tetragonal Cs2LiBiI6 [P4/mmm] by HSE06@PBE -> computed E_gap 0.87 eV
rhombohedral In2Al3N5 [R3m], -1% isotropic strain within the (0001) plane by PET-MAD-S 1.6+D3(BJ) (machine-learned potential) -> average volume per atom 12.1 Å³ per atom
orthorhombic VNbO4 [Pmma], spin-restricted by DFT-PBEsol -> average volume per atom 16.7 Å³ per atom
CsCl-type ZrCu, +1.5% isotropic strain within the (001) plane by CHGNet 0.3.0 (machine-learned potential) -> strain energy 1.554 meV/atom, average in-plane stress (tensile positive) 0.920 GPa
tetragonal Pb2TiMoO6 [I4/m] by CHGNet 0.3.0 (machine-learned potential) -> wavenumber of the lowest-lying optical phonon at the Brillouin zone centre (negative if imaginary) 17.52 cm-1
MgHgSe2 [R3m], -1.6% biaxial strain in the (0001) plane by MACE-MPA-0 (machine-learned potential) -> average volume per atom 28.5 Å³ per atom
orthorhombic Ba2SrTi3O9 [Pmm2] by DFT-PBE -> formation energy per atom -3.12 eV/atom
HfNi2Si2 [I4/mmm], +2% uniaxial strain along [001] by DFT-PBEsol -> average Poisson strain -0.763 %
monoclinic WO3 [P21/c], +2% biaxial strain parallel to (001), zero out-of-plane strain by DFT-PBEsol (remark: doubtful) -> electron effective mass 0.36 m₀ [lab value: unstrained WO3 (P21/c): electron mass 0.9 m_e (298 K, approximate value)]
trigonal Li6TiMn2F18 [P-3m1] by PBE+U -> a 8.699 Å, c-axis lattice parameter 4.475 Å
trigonal Ga4Te2SeS [P3m1], +1.2% isotropic strain within the (0001) plane by r2SCAN+D3(BJ) -> computed E_gap 0.31 eV
monoclinic MoGeSi [Cm] by DFT-PBE -> average volume per atom 14.6 Å³ per atom
Rb4MgMn3F12 [Im-3m] by PBE+U -> magnetic moment per atom 0.25 Bohr magnetons per atom
L10 NiPt by DFT (r2SCAN) (remark: doubtful: it includes the strain energy of another functional's geometry) -> energy per atom referenced to the CuPt-type structure -24.70 meV/atom
orthorhombic SrCl2 [Pnnm] by WC -> computed E_gap 5.34 eV [lab value: SrCl2 (Fm-3m): band gap 7.5 eV]
hexagonal BiNbSe2Te2 [P-6m2] by DFT-PBEsol -> electronic DOS in a window of about ±0.2 eV centered on the Fermi energy 0.648 states/eV per atom
Pd2LiBi [Pm-3m] by DFT-PBE (remark: doubtful: it includes the strain energy of another functional's geometry) -> formation energy per atom -0.34 eV/atom
orthorhombic FeSbI [Pmn21] by PBEsol+U (remark: without LO-TO splitting) -> highest Γ-point phonon frequency 266 cm-1
orthorhombic HfZrTi2Se8 [Pmm2] by PET-MAD-S 1.6+D3(BJ) (machine-learned potential) -> average volume per atom 24.6 Å³ per atom
rhombohedral V2Re3CoGa2 [R3m] by DFT-PBE -> electronic DOS in a window of about ±0.2 eV centered on the Fermi energy 0.625 states/eV per atom
hexagonal Hg2AsF [P-6m2], +0.75% isotropic strain within the (0001) plane by LAK -> electronic DOS in a window of about ±0.2 eV centered on the Fermi energy 0.263 states/eV per atom, average vF 6.214 10⁵ m/s
rhombohedral PbCdSnTe4 [R3m] by DFT-PBEsol -> electronic DOS in a window of about ±0.2 eV centered on the Fermi energy 0.555 states/eV per atom
tetragonal CdPbO2 [P4mm] by DFT-PBEsol -> computed min. direct gap 1.639 eV
orthorhombic In3GaAsSb3 [Pmm2] by AM05 -> computed E_gap 0.00 eV